Simulation summary

## orthorhombic NiGe (Pnma), (010) surface, 7.0 Å film
r2SCAN results
electronic density of states near the Fermi level (within about 0.4 eV): 0.520 states/eV per atom

## ordered WTe1.25Se0.75, two-dimensional crystal
PBE results
remark: doubtful: it includes the strain energy of another functional's geometry
formation energy per atom: -0.24 eV atom⁻¹

## ordered InP0.6As0.4 (I-4m2), (100) slab, 8.6 Å thick
WC results
electron affinity χ: 3.91 eV

## MoSe2Te2W (P3m1), neutral Mo self-interstitial, 24-atom host supercell, chemical potentials taken from the elemental phases
LDA results
remark: doubtful: it includes the strain energy of another functional's geometry
energy of formation: 4.29 eV

## lithium copper oxide (Li2CuO2) (Immm), F-for-O substitution, 25% F doping
PBE0 results
remark: doubtful
computed widest gap in the density of states around EF: 1.089 eV

## ZrCl4 (P-1), I substituting for Cl (2-fold site), 1 in 24
HSE06@PBE results
computed widest gap in the density of states around EF: 4.179 eV
computed highest occupied to lowest unoccupied eigenvalue gap: 4.179 eV

## InAlAsSb (R3m), Si substituting for As, 25% Si
LDA results
electronic density of states near the Fermi level (within about 0.4 eV): 0.454 states/eV per atom

## 3R-In2S4Zn, neutral In antisite on the Zn site, 28-atom host supercell, chemical potentials taken from the elemental phases
r²SCAN+D3(BJ) results
energy of formation: 0.21 eV

## iridium platinum silicide (IrPtSi2) (P2_1/m)
MACE-MPA-0 (machine-learned potential) results
lowest optical phonon frequency at Γ (imaginary shown as negative): 54.13 1/cm

## hafnium tantalum tungsten carbide (Hf2TaWC3) (R3m)
PBE results
electronic density of states near the Fermi level (within about 0.4 eV): 0.465 states/eV per atom

## γ-Ge3N4 (Fd-3m)
PBEsol results
formation energy per atom: -0.12 eV atom⁻¹
expt.: Ge3N4 (phase not stated): formation enthalpy = -61.9 kJ/mol (298 K)

## COW2 (P3m1), (11-20) slab, 8.8 Å thick
r2SCAN results
WF: 4.56 eV